FePd$_{9}$Au$_{2}$ [No. 123]; r2SCAN + SOC; Fe orbital magnetic moment (spin quantization axis along c): 0.060 μB; local orbital moment on Fe for spin quantisation along the a axis: 0.063 μB
FeCo2Ir [P4/mmm], 193Ir Mössbauer spectrum; r²SCAN; ΔE$_{Q}$(Ir): 0.46 mm/s; electric field gradient V$_{zz}$ at Ir: 2.97 ×10²¹ V/m²; asymmetry parameter η of the Ir EFG tensor: 0.00
wollastonite (CaSiO$_{3}$) [No. 2], Ca$_{\mathrm{i}}$, in the growth that favours it most; r2SCAN with HSE06 band edges (remark: further charges may be stable); formation energy (E$_{F}$ = E$_{g}$/2): 0.63 eV
BaCu$_{2}$P$_{4}$ [No. 70], electrons; r2SCAN + SOC (remark: The undoped crystal's own electrons and holes change the coefficient by 10 μV/K or more up to 10²¹ per cm³ at 300 K, up to 10²¹ at 600 K and up to 10²¹ at 900 K, and the second set's often at heavier doping and lower temperature too. Those values, of which some even have their sign reversed, hang on the overlap, and on giving electrons and holes the same relaxation time. r2SCAN can close a real gap. HSE06 gives these bands no gap); Seebeck coefficient at 300 K and a carrier concentration of 1e+19 cm⁻³: -1 uV/K
K2LiBO3 [C2]; r²SCAN; u$_{rms}$(B) along a at 298 K: 0.096 Å; rms vibrational amplitude of B in the b direction at 298 K: 0.103 Å; rms displacement of B along c at 298 K: 0.107 Å; u$_{rms}$(O) along a at 298 K: 0.124 Å; rms vibrational amplitude of O in the b direction at 298 K: 0.117 Å; rms displacement of O along c at 298 K: 0.124 Å
Cu$_{3}$TaS$_{4}$ (110) [P$\bar{4}$3m] on BiFeO$_{3}$ (11$\bar{2}$0) [R3c]; r2SCAN+rVV10; work per unit area to separate the interface into two free surfaces: 0.80 J/m2; dipole potential step across the interface: 1.53 eV
In$_{2}$WO$_{6}$ [No. 136]; r2SCAN + SOC; intrinsic thermopower at 900 K with a scattering rate proportional to the density of states: -1093 uV/K
LaSi$_{3}$N$_{5}$ [No. 19]; r²SCAN; polaron mass for electrons: 7.9 m0
Rb$_{6}$I$_{5}$ [No. 12]; r2SCAN+rVV10; net magnetic moment μ: 0.00 μ_B/atom
Cs$_{2}$Pa$_{3}$IrO$_{12}$ [No. 12], 193Ir Mössbauer spectrum; r²SCAN; ΔE$_{Q}$(Ir): -2.28 mm/s; electric field gradient V$_{zz}$ at Ir: -14.8 ×10²¹ V/m²; asymmetry parameter η of the Ir EFG tensor: 0.05
La3Ir2Ga9 [Immm]; r²SCAN; electric field gradient V$_{zz}$ at Ir: -9.46 ×10²¹ V/m²; asymmetry parameter η of the Ir EFG tensor: 0.38; modulus of the iridium nuclear quadrupole coupling e²Qq/h: 187 MHz; maximum iridium nuclear quadrupole resonance (NQR) frequency: 95.6 MHz
Sr$_{2}$CaN [No. 71]; r2SCAN+rVV10; electric field gradient V$_{zz}$ at Ca: -9.19 ×10²¹ V/m²; asymmetry parameter η of the Ca EFG tensor: 0.26
AuI [No. 138]; GW (G₀W₀@r2SCAN); calculated E$_{g}$: 2.58 eV
Pd$_{5}$AuIn$_{6}$ [No. 65], 197Au Mössbauer spectrum; r²SCAN; ΔE$_{Q}$(Au): 0.23 mm/s
zircon-type LuVO$_{4}$ [No. 141], neutral Vac$_{\mathrm{Lu}}$, Lu-rich; r²SCAN (remark: ends as another defect, in which one V atom has left its own site and ends 0.9 Å from the empty one); defect formation energy: 14.87 eV
FeP$_{3}$O$_{11}$ [No. 15]; r2SCAN+U; Fe RMS displacement per axis at 298 K: 0.092 Å; P RMS displacement per axis at 298 K: 0.093 Å; O RMS displacement per axis at 298 K: 0.121 Å
Ca2Ag3Zn [Fmmm]; r²SCAN; visible light transmittance of a 10 nm film: 34 %
Sr8MgAl2 [Immm]; r²SCAN; electric field gradient V$_{zz}$ at Mg: 1.46 ×10²¹ V/m²; asymmetry parameter η of the Mg EFG tensor: 0.65; modulus of the magnesium nuclear quadrupole coupling e²Qq/h: 7.04 MHz; maximum magnesium nuclear quadrupole resonance (NQR) frequency: 1.97 MHz; electric field gradient V$_{zz}$ at Al: -1.40 ×10²¹ V/m²; asymmetry parameter η of the Al EFG tensor: 0.29
amorphous BaO/1L-WS$_{2}$; r²SCAN (remark: a learned potential made the glass; this method failed its lab check); gate dielectric density: 5.281 g/cc; optical dielectric constant of the insulator: 3.736
Sc$_{3}$Hf$_{3}$FeAs$_{2}$ [No. 189]; r2SCAN + SOC; Fe orbital magnetic moment (spin quantization axis along c): -0.001 μB; local orbital moment on Sc for spin quantisation along the a axis: -0.006 μB; local orbital moment on Fe for spin quantisation along the a axis: 0.030 μB
Ba$_{8}$BiP$_{4}$ [No. 216]; r2SCAN+rVV10; occupation n_5p per Ba atom: 6.0; barycentre of the filled part of the Ba 5p band referenced to the valence band edge E$_{v}$: -13.58 eV; occupation n_6s per Bi atom: 1.8; barycentre of the filled part of the Bi 6s band referenced to the valence band edge E$_{v}$: -9.37 eV; occupation n_6p per Bi atom: 4.9; barycentre of the filled part of the Bi 6p band referenced to the valence band edge E$_{v}$: -0.72 eV
Bi$_{2}$Si$_{2}$O$_{7}$ [No. 12], vanadium dopant on a Bi site, in the growth that favours it most; r2SCAN with HSE06 band edges; formation energy (E$_{F}$ = E$_{g}$/2): 0.65 eV
o-HfO$_{2}$ [No. 29], Sn$_{\mathrm{Hf}}$, in the growth that favours it most; r2SCAN with HSE06 band edges (remark: further charges may be stable); formation energy (charge 0, Fermi level at VBM): 0.53 eV; formation energy (charge -1, Fermi level at VBM): 5.22 eV; formation energy (charge -2, Fermi level at VBM): 9.49 eV
GdV(PO$_{4}$)$_{2}$ [No. 5]; r2SCAN+U; u$_{rms}$(Gd) along a at 298 K: 0.086 Å; rms vibrational amplitude of Gd in the b direction at 298 K: 0.081 Å; rms displacement of Gd along c at 298 K: 0.064 Å; u$_{rms}$(V) along a at 298 K: 0.068 Å; rms vibrational amplitude of V in the b direction at 298 K: 0.069 Å; rms displacement of V along c at 298 K: 0.062 Å
CuAu$_{2}$Sn$_{4}$ [No. 12]; r²SCAN; modulus of the gold nuclear quadrupole coupling e²Qq/h: 53.1 MHz; maximum gold nuclear quadrupole resonance (NQR) frequency: 26.6 MHz
Pd3Cu4Au2 [C2/m], 197Au Mössbauer spectrum; r²SCAN; ΔE$_{Q}$(Au): 0.95 mm/s; electric field gradient V$_{zz}$ at Au: 8.93 ×10²¹ V/m²; asymmetry parameter η of the Au EFG tensor: 0.15
Zr$_{2}$Co$_{3}$Ga$_{4}$ [No. 69]; r2SCAN + SOC; anisotropy constant K: 0.30 MJ/m³; magnetic anisotropy energy (MAE): 0.082 meV per magnetic atom
Li$_{3}$NbO$_{4}$ [No. 217], F$_{\mathrm{O}}$, site 24g at 0.12 0.12 0.64, in the growth that favours it most; r2SCAN with HSE06 band edges; formation energy (E$_{F}$ = E$_{g}$/2): -0.38 eV
Pd$_{5}$Au$_{2}$Al [No. 139], 197Au Mössbauer spectrum; r²SCAN; ΔE$_{Q}$(Au): 0.24 mm/s; electric field gradient V$_{zz}$ at Au: 2.26 ×10²¹ V/m²; asymmetry parameter η of the Au EFG tensor: 0.00
CsHgBr$_{2}$F [No. 11]; r2SCAN+rVV10; modulus of the mercury nuclear quadrupole coupling e²Qq/h: 317 MHz; maximum mercury nuclear quadrupole resonance (NQR) frequency: 171 MHz
low-temperature monoclinic BaBiO$_{3}$ [No. 14]; HSE06 + SOC; electrical conductivity per relaxation time σ/τ of the undoped material in its most conductive direction at 300 K: 5.5e-05 ×10¹⁸ per Ω m s; second-highest principal conductivity over scattering time at 300 K without doping: 3.7e-05 ×10¹⁸ per Ω m s; undoped σ/τ along the least conducting axis at 300 K: 2.7e-05 ×10¹⁸ per Ω m s
Tl$_{3}$CrTi$_{2}$S$_{6}$ [No. 12]; r²SCAN; Fermi-level DOS including spin-orbit effects: 0.41 per eV per atom